DFT results

La2CuAlS5 [Cmc21], electrons
functional: HSE06+SOC
S at carrier concentration 1e+18 cm⁻³ and T = 900 K: -595 μV K⁻¹
S at carrier concentration 1e+19 cm⁻³ and T = 900 K: -398 μV K⁻¹
S at carrier concentration 1e+20 cm⁻³ and T = 900 K: -206 μV K⁻¹
S at carrier concentration 1e+21 cm⁻³ and T = 900 K: -58 μV K⁻¹

BeLiAs [P4/nmm, no. 129], electrons as charge carriers
functional: r2SCAN+SOC
S at carrier concentration 1e+18 cm⁻³ and T = 900 K: -603 μV K⁻¹
S at carrier concentration 1e+19 cm⁻³ and T = 900 K: -408 μV K⁻¹
S at carrier concentration 1e+20 cm⁻³ and T = 900 K: -239 μV K⁻¹
S at carrier concentration 1e+21 cm⁻³ and T = 900 K: -149 μV K⁻¹

Na3InP2O8 [C2/m, no. 12], electrons as charge carriers
functional: HSE06+SOC
S at carrier concentration 1e+18 cm⁻³ and T = 900 K: -554 μV K⁻¹
S at carrier concentration 1e+19 cm⁻³ and T = 900 K: -357 μV K⁻¹
S at carrier concentration 1e+20 cm⁻³ and T = 900 K: -172 μV K⁻¹

PdCaP2O7 [Imma, no. 74], holes
functional: r2SCAN+SOC
remark: The undoped crystal's own electrons and holes change the coefficient by 10 μV/K or more up to 10¹⁸ per cm³ at 600 K and up to 10¹⁹ at 900 K, and the second set's often at heavier doping and lower temperature too. Those values hang on the gap, and on giving electrons and holes the same relaxation time. r2SCAN usually makes a gap too narrow. HSE06 gives these bands a gap of 2.38 eV
S at carrier concentration 1e+18 cm⁻³ and T = 900 K: 434 μV K⁻¹
S at carrier concentration 1e+19 cm⁻³ and T = 900 K: 447 μV K⁻¹
S at carrier concentration 1e+20 cm⁻³ and T = 900 K: 318 μV K⁻¹
S at carrier concentration 1e+21 cm⁻³ and T = 900 K: 107 μV K⁻¹

Al4GaAgS8 [P-42m, no. 111], holes
functional: HSE06+SOC
S at carrier concentration 1e+18 cm⁻³ and T = 900 K: 746 μV K⁻¹
S at carrier concentration 1e+19 cm⁻³ and T = 900 K: 548 μV K⁻¹
S at carrier concentration 1e+20 cm⁻³ and T = 900 K: 349 μV K⁻¹
S at carrier concentration 1e+21 cm⁻³ and T = 900 K: 153 μV K⁻¹

PdSb2S4 [P2_1/c, no. 14], holes
functional: r2SCAN+SOC
remark: The undoped crystal's own electrons and holes change the coefficient by 10 μV/K or more up to 10¹⁹ per cm³ at 900 K, and the second set's often at heavier doping and lower temperature too. Those values hang on the gap, and on giving electrons and holes the same relaxation time. r2SCAN usually makes a gap too narrow. HSE06 gives these bands a gap of 1.40 eV
S at carrier concentration 1e+18 cm⁻³ and T = 900 K: 264 μV K⁻¹
S at carrier concentration 1e+19 cm⁻³ and T = 900 K: 382 μV K⁻¹
S at carrier concentration 1e+20 cm⁻³ and T = 900 K: 207 μV K⁻¹
S at carrier concentration 1e+21 cm⁻³ and T = 900 K: 73 μV K⁻¹

BaLa2PtO5 [P4/mbm], electrons
functional: r2SCAN+SOC
S at carrier concentration 1e+18 cm⁻³ and T = 900 K: -672 μV K⁻¹
S at carrier concentration 1e+19 cm⁻³ and T = 900 K: -474 μV K⁻¹
S at carrier concentration 1e+20 cm⁻³ and T = 900 K: -280 μV K⁻¹
S at carrier concentration 1e+21 cm⁻³ and T = 900 K: -115 μV K⁻¹

In2Te2Se [I4_1md, no. 109], electrons as charge carriers
functional: HSE06+SOC
S at carrier concentration 1e+18 cm⁻³ and T = 900 K: -656 μV K⁻¹
S at carrier concentration 1e+19 cm⁻³ and T = 900 K: -459 μV K⁻¹
S at carrier concentration 1e+20 cm⁻³ and T = 900 K: -270 μV K⁻¹
S at carrier concentration 1e+21 cm⁻³ and T = 900 K: -107 μV K⁻¹

SiO2 [Cmc2_1, no. 36], holes
functional: HSE06+SOC
remark: The holes are so heavy that they may hop rather than move in bands, which the calculation assumes
S at carrier concentration 1e+18 cm⁻³ and T = 900 K: 806 μV K⁻¹
S at carrier concentration 1e+19 cm⁻³ and T = 900 K: 608 μV K⁻¹
S at carrier concentration 1e+20 cm⁻³ and T = 900 K: 409 μV K⁻¹
S at carrier concentration 1e+21 cm⁻³ and T = 900 K: 213 μV K⁻¹

Li5NbO5 [C2/m], electrons
functional: r2SCAN+SOC
S at carrier concentration 1e+18 cm⁻³ and T = 900 K: -789 μV K⁻¹
S at carrier concentration 1e+19 cm⁻³ and T = 900 K: -591 μV K⁻¹
S at carrier concentration 1e+20 cm⁻³ and T = 900 K: -393 μV K⁻¹
S at carrier concentration 1e+21 cm⁻³ and T = 900 K: -204 μV K⁻¹

NaK3P2O6F2 [P-3m1, no. 164], electrons as charge carriers
functional: HSE06+SOC
S at carrier concentration 1e+18 cm⁻³ and T = 900 K: -553 μV K⁻¹
S at carrier concentration 1e+19 cm⁻³ and T = 900 K: -356 μV K⁻¹
S at carrier concentration 1e+20 cm⁻³ and T = 900 K: -171 μV K⁻¹

Ga2Si2O7 [P21/c], holes
functional: HSE06+SOC
remark: The holes are so heavy that they may hop rather than move in bands, which the calculation assumes
S at carrier concentration 1e+18 cm⁻³ and T = 900 K: 876 μV K⁻¹
S at carrier concentration 1e+19 cm⁻³ and T = 900 K: 678 μV K⁻¹
S at carrier concentration 1e+20 cm⁻³ and T = 900 K: 480 μV K⁻¹
S at carrier concentration 1e+21 cm⁻³ and T = 900 K: 281 μV K⁻¹